When TiH4As2O9 in I4 is calculated with r2SCAN, the formation energy is -1.5 eV per atom.